With PET-MAD (a learned potential), we obtain for O migration along the Si⁰–Si²⁺–O path at the Si(001)/SiO<sub>2</sub> interface (model B, entry 8, Si–Si distance 2.35 Å, Si–O–Si angle 137°) a hop reaction energy (E<sub>FS</sub> − E<sub>IS</sub>) of 5.73 eV and a hopping barrier of 5.86 eV.
Calculations on O adsorbed on monolayer Rh on Cu(111) under -3% strain with PET-MAD (a learned potential) yield an O adsorption energy at 1/4 ML coverage of -2.72 eV, a ΔE<sub>ads</sub>(O, 1/4 → 1/2 ML) of -1.88 eV, an energy of adsorption of additional oxygen from 1/2 up to 1 monolayer coverage of 0.742 eV and an O–surface stretching frequency at 1/4 ML of 525 cm⁻¹.
With kinetic Monte Carlo on BEEF-vdW (Quantum ESPRESSO), we obtain for oxygen on the Au(111)-supported Pd monolayer following 300 L O<sub>2</sub> exposure at 600 K an oxygen coverage of 0.11 ML.
With PET-MAD (a learned potential, grain ang: 16, relaxed ang: 11), we obtain for a Σ13(320) Mo grain boundary with S substituted at both the loose and tight sites a GB segregation energy E<sub>seg</sub> per defect of -1.79 eV, a GB energy of 0.0817 J/m² and an excess volume per unit grain boundary area of 0.914 angstrom.